GGA-PBEsol run on MgZnTe₂ [I-42d], -1% isotropic strain within the (110) plane finished: total energy per atom referenced to zero strain = 1.315 meV per atom, average in-plane stress (tensile positive) = -0.688 GPa
r2SCAN meta-GGA run on half-Heusler HfPtGe, uniaxial ε_[001] = +3.6%, ε_⊥ = 0 finished: total energy per atom referenced to zero strain = 16.55 meV per atom, σ (uniaxial, tension positive) = 7.373 GPa